Simulation summary

At the DFT-PBEsol level, the open [11-2] step on the (111) surface of nickel silicide (NiSi2) (fluorite structure, unreconstructed, full Si-Ni-Si trilayer termination, single-layer step on vicinal (132), terrace width 7.6 Å, second most stable edge in PBEsol at midpoint chemical potentials, lowest-coordinated edge atom 5-fold Si, 1 excess Si per period relative to bulk and terraces) (remark: the same calculation in r2SCAN+rVV10 missed its lab check) shows a step formation energy per period (chemical potentials midway between the pure elements' limits) of 1230 meV, a step formation energy per length (chemical potentials midway between the pure elements' limits) of 186.3 meV/Å, a step formation energy per period (Ni-rich, at pure Ni's chemical potential) of 1568 meV and a step formation energy per period (Si-rich, at pure Si's chemical potential) of 892 meV.
At the LDA on rescaled PBEsol geometries level, the open step along [11-2] on the (111) surface of Cu in Fm-3m (unreconstructed, one layer high, from the vicinal (132) surface with terraces 5.0 Å wide) (remark: the same calculation in r2SCAN+rVV10 missed its lab check) shows a step formation energy per period of 671 meV and a step formation energy per length of 155.3 meV/Å.